First-principles data

## β-N4Si3, H interstitial defect (H(i)), using elemental reference phases for the atomic chemical potentials
HSE06 results
remark: a lower state may be missing; not checked against measurements
E_form (EF at midgap): 1.48 eV
defect charge state q (EF at midgap): 1 e
energy of formation for net charge +1 with the electron chemical potential at the VBM: -1.41 eV
energy of formation for net charge -1 with the electron chemical potential at the VBM: 5.23 eV

## amorphous InGaZnO_x (In/Ga/Zn molar ratio 2/1/3), O atom (bonded to 2 In and 1 Zn; to 2 In and 2 Zn without the defect; 3.52 Å from the defect) at interstitial H (charge +1; as a hydroxyl; nearest metals Zn at 2.3 Å, In at 2.3 Å, Zn at 2.4 Å, Ga at 2.7 Å and Zn at 3.0 Å)
r2SCAN results
remark: not checked against measurements; a learned potential made the glass; without the cell's charged background, about 0.2 eV higher per unit of positive charge; with the core hole its sign may differ
initial-state ΔBE(O 1s) vs. the O mean in the defect-free film: 0.15 eV
initial-state O 1s core-level binding energy shift relative to the same atom in the defect-free structure: 0.07 eV

## amorphous Al2O3 with 7.2 OH/nm², reaction [C8H17S]* + MoO2Cl2 → Cl* + [C8H17S]MoO2Cl at a full inhibitor layer of 1-octanethiol (bound by OctSH + OH* → C8H17S* + H2O; 4.5 per nm²), 1.11 nm² supercell, gas pressure 10 Pa
transition-state theory on r²SCAN+rVV10 results
remark: not checked against measurements; from a constrained structure, not a true saddle; one patch of a glass that a learned potential made; the slab has a lower form; the top may be a constrained point on the way into the layer; with estimated vibrations
log10 of the net rate per site in s⁻¹ at 250 °C, ignoring competing reactions: -1.2
log10 of the net rate per site in s⁻¹ at 400 °C, ignoring competing reactions: -1.1
log10 of the net rate per site in s⁻¹ at 550 °C, ignoring competing reactions: -0.9

## the gas-phase dissociation TiOCl⁺ → TiCl + O⁺
ωB97M-V//ωB97X-D3(BJ) results
remark: not checked against measurements
energy of dissociation at 0 K: 12.49 eV